Simulation summary

Formula	Case	Functional	Remark	Passivation reaction energy (negative if exothermic) exchanging atoms with black P and Ge (Fermi level at mid-gap of Si0.25Ge0.75) [eV]
Ge dangling bond (backed by two Si and one Ge) with P in place of the Ge near the interface of SiO2 on relaxed Si0.25Ge0.75(001)	distance from interface 1 into the Si0.25Ge0.75: 1.4 Å	HISS	one site in one model; not checked against measurements	-1.08